First-principles data

The etch step CF4(g) → CF3 (on 1 Ru) + F (on 3 Ru) (CF4 breaking its C-F bond) on clean Ru(0001) surface (1.01 nm² surface cell) was studied in transition-state theory on RPBE//r²SCAN+rVV10 (remark: not checked against measurements), where its log10 of the rate of crossing the barrier in s⁻¹ (from the gas at 1 Torr, per free site, 25 °C) equals -27.7, its log10 of the rate of crossing the barrier in s⁻¹ (from the gas at 1 Torr, per free site, 250 °C) equals -14.0 and its log10 of the rate of crossing the barrier in s⁻¹ (from the gas at 1 Torr, per free site, 600 °C) equals -6.4.
Within transition-state theory on r²SCAN+rVV10, the etch step (*Si)3SiF + H2O(g) → (*Si)2SiF(OH) + *SiH (H2O breaking the Si-Si back bond) on Si(111) capped by a monolayer of H, one on each topmost Si (1.15 nm² surface cell) (remark: this method missed its lab check on barriers) is found to have a log10 of the rate of crossing the barrier in s⁻¹ (from the gas at 1 Torr, per free site, 25 °C) of -20.5, a log10 of the rate of crossing the barrier in s⁻¹ (from the gas at 1 Torr, per free site, 250 °C) of -10.8, a log10 of the rate of crossing the barrier in s⁻¹ (from the gas at 1 Torr, per free site, 600 °C) of -5.4, a log10 of the rate constant of crossing the barrier in s⁻¹ (from the adsorbed state, 25 °C) of -14.4 and a log10 of the rate constant of crossing the barrier in s⁻¹ (from the adsorbed state, 250 °C) of -3.7.
The ligand transfer O* + NbF5 → O-NbF4* + F*, which hands F to a top Si atom (originally bonded to 4 O) on amorphous SiO2 with 1.4 free OH per nm² (1.45 nm² surface cell) was studied in transition-state theory on ωB97M-V//r²SCAN+rVV10 (remark: not checked against measurements; a lower path may exist; one patch of a glass that a learned potential made; the site is in a strained three-membered ring; the surface is metastable, as it has a lower form), where its log10 of the rate of crossing the barrier in s⁻¹ (from the gas at 1 Torr, per free site, 250 °C) equals -2.5, its log10 of the rate of crossing the barrier in s⁻¹ (from the gas at 1 Torr, per free site, 350 °C) equals -2.3, its log10 of the rate constant of crossing the barrier in s⁻¹ (from the adsorbed state, 150 °C) equals -3.4, its log10 of the rate constant of crossing the barrier in s⁻¹ (from the adsorbed state, 250 °C) equals -0.6 and its log10 of the rate constant of crossing the barrier in s⁻¹ (from the adsorbed state, 350 °C) equals 1.3.
The ligand transfer F* + TiCl4 → Cl* + TiFCl3, which hands Cl to a top Hf atom (originally bonded to 5 F and 1 O) on a-HfO2 surface, F surface density 6.7 nm⁻² (1.19 nm² surface cell) was studied in transition-state theory on HSE06-D3(BJ)//r²SCAN+rVV10 (remark: r2SCAN+rVV10 missed its lab check on barriers; a higher saddle may lie on the way; a lower path may exist; much of the barrier may be the way back from a partly reacted state; one patch of a glass that a learned potential made; the barrier may be largely the molecule's release from another site; the products lie above the transition state; the surface is metastable, as it has a lower form), where its log10 of the rate of crossing the barrier in s⁻¹ (from the gas at 1 Torr, per free site, 350 °C) equals 4.4.
The reaction SiH4(g) → SiH3* + H* (dissociative adsorption; SiH3 goes to the N atom and H to the Ga atom) at two bonded surface atoms (bare Ga and bare N) on bare GaN(10-10) surface (1.32 nm² surface cell) was studied in transition-state theory on ωB97M-V//r²SCAN+rVV10 (remark: r2SCAN+rVV10 missed its lab check on barriers), where its log10 of the rate of crossing the barrier in s⁻¹ (from the gas at 1 Torr, per free site, 700 °C) equals 3.6, its log10 of the rate of crossing the barrier in s⁻¹ (from the gas at 1 Torr, per free site, 900 °C) equals 3.5, its log10 of the rate of crossing the barrier in s⁻¹ (from the gas at 1 Torr, per free site, 1100 °C) equals 3.5, its log10 of the rate constant of crossing the barrier in s⁻¹ (from the adsorbed state, 700 °C) equals 10.7, its log10 of the rate constant of crossing the barrier in s⁻¹ (from the adsorbed state, 900 °C) equals 10.9 and its log10 of the rate constant of crossing the barrier in s⁻¹ (from the adsorbed state, 1100 °C) equals 11.0.
Within transition-state theory on r²SCAN+rVV10, the reaction N-AlMe(OiPr)* + H → N-Al(OiPr)* + CH4 (ligand's removal by a hydrogen atom; following N-H* + AlMe2(OiPr) → N-AlMe(OiPr)* + CH4; the grafted Al is bonded to one N and one NH2 of the surface) on AlN(10-10) surface terminated by one NH2 per top-layer Al and one H per top-layer N (0.93 nm² surface cell) (remark: not checked against measurements) is found to have a log10 of the rate of crossing the barrier in s⁻¹ (from the gas at 1 Torr, per free site, 100 °C) of -4.7, a log10 of the rate of crossing the barrier in s⁻¹ (from the gas at 1 Torr, per free site, 200 °C) of -2.7, a log10 of the rate of crossing the barrier in s⁻¹ (from the gas at 1 Torr, per free site, 300 °C) of -1.3, a log10 of the rate of crossing the barrier in s⁻¹ (from the gas at 1 Torr, per free site, 400 °C) of -0.4, a log10 of the rate constant of crossing the barrier in s⁻¹ (from the adsorbed state, 100 °C) of 0.3 and a log10 of the rate constant of crossing the barrier in s⁻¹ (from the adsorbed state, 200 °C) of 3.0.
The etch step (*N)2(*NH)SiF + H2O(g) → (*N)(*NH)SiF(OH) + *NH (H2O breaking the Si-N back bond (to *N)) on NH2/NH-terminated β-Si3N4(0001) (6.0 and 6.0 nm⁻², respectively) (1.50 nm² surface cell) was studied in transition-state theory on ωB97M-V//r²SCAN+rVV10 with a CCSD(T) cluster correction (remark: r2SCAN+rVV10 missed its lab check on barriers; a lower path may exist), where its log10 of the rate of crossing the barrier in s⁻¹ (from the gas at 1 Torr, per free site, 25 °C) equals -37.3, its log10 of the rate of crossing the barrier in s⁻¹ (from the gas at 1 Torr, per free site, 250 °C) equals -20.6, its log10 of the rate of crossing the barrier in s⁻¹ (from the gas at 1 Torr, per free site, 600 °C) equals -11.6, its log10 of the rate constant of crossing the barrier in s⁻¹ (from the adsorbed state, 25 °C) equals -33.6, its log10 of the rate constant of crossing the barrier in s⁻¹ (from the adsorbed state, 250 °C) equals -14.5 and its log10 of the rate constant of crossing the barrier in s⁻¹ (from the adsorbed state, 600 °C) equals -4.3.
Within transition-state theory on RPBE//r²SCAN+rVV10, the reaction SiHCl3(g) → SiCl3* + H* (dissociative adsorption) at two bonded surface atoms (bare Ge and bare Ge) on otherwise H-terminated Ge(110) (1.36 nm² surface cell) (remark: r2SCAN+rVV10 missed its lab check on barriers) is found to have a log10 of the rate of crossing the barrier in s⁻¹ (from the gas at 1 Torr, per free site, 300 °C) of -10.9, a log10 of the rate of crossing the barrier in s⁻¹ (from the gas at 1 Torr, per free site, 400 °C) of -9.1 and a log10 of the rate of crossing the barrier in s⁻¹ (from the gas at 1 Torr, per free site, 500 °C) of -7.8.
The etch step (*C)3SiH + CH3(g) → (*C)3Si• + CH4(g) (CH3• taking H) on 4H-SiC(0001), with one H on each top Si atom (0.98 nm² cell) was studied in transition-state theory on HSE06-D3(BJ)//r²SCAN+rVV10 with a ωB97M-V cluster correction (remark: r2SCAN+rVV10 missed its lab check on barriers; on the hexagonally stacked one of this polytype's two terraces; semilocal DFT tends to lower or remove radicals' barriers), where its log10 of the rate of crossing the barrier in s⁻¹ (from the gas at 1 Torr, per free site, 25 °C) equals 1.1, its log10 of the rate of crossing the barrier in s⁻¹ (from the gas at 1 Torr, per free site, 250 °C) equals 2.5, its log10 of the rate of crossing the barrier in s⁻¹ (from the gas at 1 Torr, per free site, 600 °C) equals 3.5 and its log10 of the rate constant of crossing the barrier in s⁻¹ (from the adsorbed state, 25 °C) equals 7.7.
The reaction SnH4(g) + H* → SnH3* + H2(g) (exchange with a surface group; the two bonds swap partners) at a surface Ge atom next to Ge on H-terminated Si(001)-(2×1) (2.36 nm² surface cell) was studied in transition-state theory on HSE06-D3(BJ)//r²SCAN+rVV10 (remark: not checked against measurements), where its log10 of the rate of crossing the barrier in s⁻¹ (from the gas at 1 Torr, per free site, 400 °C) equals -8.4, its log10 of the rate of crossing the barrier in s⁻¹ (from the gas at 1 Torr, per free site, 600 °C) equals -5.7, its log10 of the rate of crossing the barrier in s⁻¹ (from the gas at 1 Torr, per free site, 800 °C) equals -4.0, its log10 of the rate of crossing the barrier in s⁻¹ (from the gas at 1 Torr, per free site, 1000 °C) equals -2.8, its log10 of the rate constant of crossing the barrier in s⁻¹ (from the adsorbed state, 400 °C) equals -1.2 and its log10 of the rate constant of crossing the barrier in s⁻¹ (from the adsorbed state, 600 °C) equals 1.9.
Within transition-state theory on HSE06-D3(BJ)//r²SCAN+rVV10, the etch step CF3I(g) → CF3 (on 1 O and 1 Ti) + I (on 1 Ti) (CF3I breaking its C-I bond) on bare tetragonal SrTiO3(001), TiO2-ended (1.21 nm² cell) (remark: not checked against measurements) is found to have a log10 of the rate of crossing the barrier in s⁻¹ (from the gas at 1 Torr, per free site, 25 °C) of -26.8, a log10 of the rate of crossing the barrier in s⁻¹ (from the gas at 1 Torr, per free site, 250 °C) of -14.9, a log10 of the rate of crossing the barrier in s⁻¹ (from the gas at 1 Torr, per free site, 600 °C) of -8.4, a log10 of the rate constant of crossing the barrier in s⁻¹ (from the adsorbed state, 25 °C) of -25.3, a log10 of the rate constant of crossing the barrier in s⁻¹ (from the adsorbed state, 250 °C) of -9.1 and a log10 of the rate constant of crossing the barrier in s⁻¹ (from the adsorbed state, 600 °C) of -0.5.
The reaction N-H* + MoO2Cl2 → N-MoO2Cl* + HCl (first ligand exchange) on TiN(111), with a full layer of NH in the places of the next N (0.93 nm² surface cell) was studied in transition-state theory on rev-vdW-DF2//r²SCAN+rVV10 (remark: r2SCAN+rVV10 missed its lab check on barriers; a lower path may exist; other bonds change too; the path was followed in a higher electronic state), where its log10 of the rate of crossing the barrier in s⁻¹ (from the gas at 1 Torr, per free site, 200 °C) equals -1.7, its log10 of the rate of crossing the barrier in s⁻¹ (from the gas at 1 Torr, per free site, 300 °C) equals -1.3, its log10 of the rate of crossing the barrier in s⁻¹ (from the gas at 1 Torr, per free site, 400 °C) equals -1.0, its log10 of the rate constant of crossing the barrier in s⁻¹ (from the adsorbed state, 100 °C) equals -2.4, its log10 of the rate constant of crossing the barrier in s⁻¹ (from the adsorbed state, 200 °C) equals 0.5 and its log10 of the rate constant of crossing the barrier in s⁻¹ (from the adsorbed state, 300 °C) equals 2.4.
Within transition-state theory on ωB97M-V//r²SCAN+rVV10, the ligand transfer Cl* + CF3COOH → CF3COO* + HCl, which hands CF3COO to a top Ni atom (originally bonded to 5 Cl) on (10-14) facet of NiCl2 (1.44 nm² surface cell) (remark: r2SCAN+rVV10 missed its lab check on barriers; a lower path may exist; the products lie above the transition state) is found to have a log10 of the rate of crossing the barrier in s⁻¹ (from the gas at 1 Torr, per free site, 150 °C) of 0.0, a log10 of the rate of crossing the barrier in s⁻¹ (from the gas at 1 Torr, per free site, 250 °C) of 0.0, a log10 of the rate of crossing the barrier in s⁻¹ (from the gas at 1 Torr, per free site, 350 °C) of 0.1, a log10 of the rate constant of crossing the barrier in s⁻¹ (from the adsorbed state, 150 °C) of 2.4, a log10 of the rate constant of crossing the barrier in s⁻¹ (from the adsorbed state, 250 °C) of 4.4 and a log10 of the rate constant of crossing the barrier in s⁻¹ (from the adsorbed state, 350 °C) of 5.8.
Within transition-state theory on ωB97M-V//r²SCAN+rVV10, the reaction O-ZnEt* + N2O → O-Zn(OEt)* + N2 (oxidant's insertion; following O-H* + ZnEt2 → O-ZnEt* + C2H6; the grafted Zn is bonded to one O and one OH of the surface) on hydroxylated wurtzite ZnO(0001), with 5.6 bridging OH per nm² (1.08 nm² cell) (remark: not checked against measurements; a structure isn't fully relaxed; the polar slab has an unscreened field) is found to have a log10 of the rate of crossing the barrier in s⁻¹ (from the gas at 1 Torr, per free site, 100 °C) of -18.8, a log10 of the rate of crossing the barrier in s⁻¹ (from the gas at 1 Torr, per free site, 200 °C) of -14.1, a log10 of the rate of crossing the barrier in s⁻¹ (from the gas at 1 Torr, per free site, 300 °C) of -11.1, a log10 of the rate of crossing the barrier in s⁻¹ (from the gas at 1 Torr, per free site, 400 °C) of -8.9, a log10 of the rate constant of crossing the barrier in s⁻¹ (from the adsorbed state, 100 °C) of -13.3 and a log10 of the rate constant of crossing the barrier in s⁻¹ (from the adsorbed state, 200 °C) of -7.8.